First-principles data

crystal & symmetry & case & theory & work function Φ [eV] \\
\hline
Co$_2$GaAl & - & (110)-cut slab, thickness of about 8 Å, with substitution of the outermost Al by In & r2SCAN & 4.60 \\
Nb$_4$GaGe & P4/mcc & (101)-oriented surface, 4.0 Å slab & r²SCAN+SOC & 4.28 \\
Sc4ZrPd5 & P4/mmm & (110) surface, 9.1 Å film & PBEsol & 3.67 \\
TiCo$_2$Al$_2$ & - & (100)-cut slab, thickness of about 11 Å, with substitution of the outermost Al by Cu & PBEsol & 4.18 \\
IrPd$_2$Te$_6$ & P$\bar{3}$1m & (10$\bar{1}$0)-oriented surface, 6.2 Å slab & HSE06 & 5.07 \\
Sr$_2$NiGe & R3m & (11$\bar{2}$0)-oriented surface, 8.4 Å slab & PBEsol & 2.85 \\
AgCuO2 & P21/c & (001) surface, 7.2 Å film & r2SCAN & 5.51 \\
HfZr$_4$C$_4$ & I4/m & (101)-oriented surface, 11.8 Å slab & PBEsol & 2.86 \\